Calculated properties

Calculations on PtSnSe in R3 (gap: HSE06, wavelength: 589, thickness: 500) with r2SCAN+rVV10 yield a calculated Kane energy at the minimum direct band gap of 0.30 eV.
With r2SCAN+rVV10, we obtain for Li₂Sr₄Ca₇Si₄S₁₄ in No. 164 a calculated Kane energy at the minimum direct band gap of 1.59 eV.
Calculations on HoCuO₃ in No. 62 with r2SCAN+U (remark: 4f levels left out) yield a calculated Kane energy at the minimum direct band gap of 0.07 eV, a calculated absorption onset relative to the band gap of 0.17 eV, an optical anisotropy Δn (589 nm) of 0.879 and a RI at 589 nm of 2.48.
Calculations on Rb₆NaYZr₂As₆ in No. 72 with r2SCAN yield a calculated Kane energy at the minimum direct band gap of 0.07 eV.
Calculations on BaCuScTeSe₂ in No. 63 with r2SCAN+rVV10 yield a calculated Kane energy at the minimum direct band gap of 0.00 eV.
Calculations on Mg₁₃ZnSe₁₄ in No. 156 (gap: G0W0, wavelength: 589, thickness: 500) with r2SCAN yield a calculated Kane energy at the minimum direct band gap of 0.09 eV.
With r2SCAN+rVV10, we obtain for Ga4As4H4ICl3 in Pm a calculated Kane energy at the minimum direct band gap of 0.81 eV.
With r2SCAN+U, we obtain for Sr₂CuO₃ in No. 71 a calculated Kane energy at the minimum direct band gap of 1.20 eV, a calculated absorption onset relative to the band gap of 0.10 eV, an optical anisotropy Δn (589 nm) of 0.624 and a RI at 589 nm of 1.63.
With r2SCAN, we obtain for TiMo₆S₈ in No. 1 a calculated Kane energy at the minimum direct band gap of 0.04 eV.
Calculations on ZrMo₆S₈ in No. 2 with r2SCAN yield a calculated Kane energy at the minimum direct band gap of 0.11 eV.
With r2SCAN, we obtain for CuSbTeSe in No. 62 a calculated Kane energy at the minimum direct band gap of 0.66 eV.
With r2SCAN+U, we obtain for Ca₂FeOsO₆ in No. 29 a calculated Kane energy at the minimum direct band gap of 0.05 eV, a calculated absorption onset relative to the band gap of 0.04 eV, an optical anisotropy Δn (589 nm) of 0.704 and a RI at 589 nm of 2.60.
With r2SCAN+rVV10, we obtain for GeAs₂S in No. 31 a calculated Kane energy at the minimum direct band gap of 0.33 eV.
With r2SCAN, we obtain for AlSb in No. 216 a calculated Kane energy at the minimum direct band gap of 18.22 eV.
With r2SCAN+rVV10, we obtain for Ba₂PrAsS₂ in No. 139 (remark: 4f levels left out) a calculated Kane energy at the minimum direct band gap of 2.05 eV.
Calculations on SrSb₂Te₈Se₂ in No. 20 with r2SCAN yield a calculated Kane energy at the minimum direct band gap of 0.41 eV.
Calculations on Cu4Ge2HI4Br in P-3m1 with r2SCAN yield a calculated Kane energy at the minimum direct band gap of 4.41 eV.
Calculations on Ta₂O₃Cl₃ in No. 47 (gap: G0W0, wavelength: 589, thickness: 500) with r2SCAN yield a calculated Kane energy at the minimum direct band gap of 0.00 eV.
Calculations on Ga₂SnS₃ in No. 156 with r2SCAN+rVV10 yield a calculated Kane energy at the minimum direct band gap of 2.00 eV.
With r2SCAN+rVV10, we obtain for Mg₂Zn₅Al₂(Br₂Cl)₂(OH)₁₄F₄ in No. 2 a calculated Kane energy at the minimum direct band gap of 0.00 eV.
Calculations on CaZr2O5 in P21/c with r2SCAN yield a calculated Kane energy at the minimum direct band gap of 0.02 eV.
With r2SCAN, we obtain for Cs₈NaYZr₃As₈ in No. 16 a calculated Kane energy at the minimum direct band gap of 0.05 eV.
Calculations on Mg₂Cd₃Se₅ in No. 119 with r2SCAN yield a calculated Kane energy at the minimum direct band gap of 6.69 eV.
Calculations on MnPdO₄ in No. 13 (gap: HSE06, wavelength: 193, thickness: 500) with r2SCAN+U yield a calculated Kane energy at the minimum direct band gap of 0.04 eV.
Calculations on BaSr₆PbBe₄Ti₇O₂₆ in No. 8 (gap: HSE06, wavelength: 589, thickness: 500) with r2SCAN yield a calculated Kane energy at the minimum direct band gap of 0.00 eV.
Calculations on KGaSe₂ in No. 119 with r2SCAN yield a calculated Kane energy at the minimum direct band gap of 1.99 eV.
Calculations on Al₅Nb₃O₁₂ in No. 165 with r2SCAN+rVV10 yield a calculated Kane energy at the minimum direct band gap of 0.52 eV.
Calculations on MnFe2CrO6 in P1 with r2SCAN+U yield a calculated Kane energy at the minimum direct band gap of 0.06 eV, a calculated absorption onset relative to the band gap of 0.24 eV, an optical anisotropy Δn (589 nm) of 0.222 and a RI at 589 nm of 2.43.
Calculations on MgFeScO₄ in No. 160 (gap: HSE06, wavelength: 193, thickness: 500) with r2SCAN+U yield a calculated Kane energy at the minimum direct band gap of 0.04 eV.
With r2SCAN+rVV10, we obtain for Hg₂GeTe₄ in No. 19 a calculated Kane energy at the minimum direct band gap of 1.88 eV and a calculated absorption onset relative to the band gap of 0.29 eV.
With r2SCAN+rVV10, we obtain for Mo₅Si₃Te₃Se₇S₆ in No. 6 (gap: HSE06, wavelength: 589, thickness: 500) a calculated Kane energy at the minimum direct band gap of 1.03 eV.
Calculations on InSbO₄ in No. 65 with r2SCAN+rVV10 yield a calculated Kane energy at the minimum direct band gap of 0.00 eV.